DFT (r2SCAN) run on Au4Zn5 (space group I4/mmm) finished: R at λ = 450 nm = 74 %, R at λ = 550 nm = 78 %, R at λ = 633 nm = 80 %, R at λ = 650 nm = 80 %
DFT (r2SCAN) run on cubic Mn2VTi (space group Fm-3m, No. 225) finished: R at λ = 450 nm = 48 %, R at λ = 550 nm = 51 %, R at λ = 633 nm = 52 %, R at λ = 650 nm = 53 %
DFT (r2SCAN) run on orthorhombic AgPd3Ca4 (space group Pmm2, No. 25) finished: R at λ = 450 nm = 48 %, R at λ = 550 nm = 55 %, R at λ = 633 nm = 60 %, R at λ = 650 nm = 61 %
DFT (r2SCAN) run on LaNi2Al5 (space group Immm) finished: R at λ = 450 nm = 55 %, R at λ = 550 nm = 57 %, R at λ = 633 nm = 53 %, R at λ = 650 nm = 52 %
DFT (r2SCAN) run on orthorhombic CuY2Ge6 (space group Amm2, No. 38) finished: R at λ = 450 nm = 60 %, R at λ = 550 nm = 62 %, R at λ = 633 nm = 64 %, R at λ = 650 nm = 64 %
DFT (r2SCAN) run on hexagonal Hg3Th (space group P6_3/mmc, No. 194) finished: R at λ = 450 nm = 42 %, R at λ = 550 nm = 61 %, R at λ = 633 nm = 69 %, R at λ = 650 nm = 70 %
DFT (r2SCAN) run on Ti2WP2 (space group P4/mbm) finished: R at λ = 450 nm = 45 %, R at λ = 550 nm = 54 %, R at λ = 633 nm = 60 %, R at λ = 650 nm = 61 %
DFT (r2SCAN) run on orthorhombic IrCoFeV (space group Pmmm, No. 47) finished: R at λ = 450 nm = 66 %, R at λ = 550 nm = 69 %, R at λ = 633 nm = 65 %, R at λ = 650 nm = 64 %
DFT (r2SCAN) run on cubic Pt2PdSe4 (space group Fd-3m, No. 227) finished: R at λ = 450 nm = 43 %, R at λ = 550 nm = 56 %, R at λ = 633 nm = 56 %, R at λ = 650 nm = 56 %
DFT (r2SCAN) run on orthorhombic Zn5Cu6 (space group Immm, No. 71) finished: R at λ = 450 nm = 53 %, R at λ = 550 nm = 71 %, R at λ = 633 nm = 80 %, R at λ = 650 nm = 81 %
DFT (r2SCAN) run on Ca2Cu3AgGa4 (space group P-4m2) finished: R at λ = 450 nm = 70 %, R at λ = 550 nm = 78 %, R at λ = 633 nm = 77 %, R at λ = 650 nm = 77 %
DFT (r2SCAN) run on tetragonal Hf3Si (space group I4/mmm, No. 139) finished: R at λ = 450 nm = 50 %, R at λ = 550 nm = 50 %, R at λ = 633 nm = 54 %, R at λ = 650 nm = 55 %
DFT (r2SCAN) run on Sr2Cu3ZnAs4 (space group P-4m2) finished: R at λ = 450 nm = 42 %, R at λ = 550 nm = 39 %, R at λ = 633 nm = 34 %, R at λ = 650 nm = 33 %
DFT (r2SCAN) run on triclinic CoY3C4 (space group P-1, No. 2) finished: R at λ = 450 nm = 42 %, R at λ = 550 nm = 46 %, R at λ = 633 nm = 48 %, R at λ = 650 nm = 50 %
r2SCAN+rVV10 run on tetragonal Bi4Ba2Sb (space group I4/mmm, No. 139) finished: R at λ = 450 nm = 58 %, R at λ = 550 nm = 65 %, R at λ = 633 nm = 78 %, R at λ = 650 nm = 79 %
DFT (r2SCAN) run on cubic InMg2Y (space group F-43m, No. 216) finished: R at λ = 450 nm = 64 %, R at λ = 550 nm = 61 %, R at λ = 633 nm = 57 %, R at λ = 650 nm = 56 %